Q: What does DFT-r2SCAN give for V5Mo4Cr (space group P4/mmm)?
A: The magnetization M is 0.03 μB per atom.

Q: What does r2SCAN+rVV10 give for PbGe<sub>3</sub>Se<sub>4</sub> (space group No. 6)?
A: The electric field gradient V<sub>zz</sub> at Pb is -12.8 ×10²¹ V/m² and the EFG asymmetry parameter η at the Pb site is 0.29.